Simulation summary

Within r²SCAN, copper substituting for gallium near the interface of amorphous Al2O3 on amorphous InGa3Zn2O8 (0.4 Å into the amorphous InGa3Zn2O8 from interface 1, at a site bonded to 4 O, Fermi level at the VBM of amorphous InGa3Zn2O8, against fcc Cu and α-Ga) (remark: one site in one model; includes a wider rearrangement of the stack; not converged with the cell's size; its depth differs with its charge; not checked against measurements) is found to have an E^f (q = +3) of 3.98 eV and an E^f (q = +2) of 4.24 eV.

Within RPBE//rev-vdW-DF2, adsorbed CH3CH2CH2CH on Rh(100) (remark: the same calculation in rev-vdW-DF2 missed its lab check) is found to have a formation energy ΔE_f with respect to gaseous CH4 and H2 of 3.57 eV.

Within rev-vdW-DF2, Hf(CH3O)(MeCp) adsorbed on Hf/N-terminated HfN(100) (remark: this method missed its lab check) is found to have a ΔE_f [Hf(s), CH4(g), H2O(g), H2(g) reference] of 3.83 eV.

Within r²SCAN, Al2O3/GaN(0001) with N_O near the interface (2.7 Å into the amorphous Al2O3 from interface 1, the Ga face, (0001), of GaN against Al2O3, at a site bonded to 3 Al, Fermi level at the VBM of GaN, against N2 molecules and O2 molecules) (remark: one site in one model; not checked against measurements) is found to have an E^f (q = 0) of 4.91 eV and an E^f (q = -1) of 5.86 eV.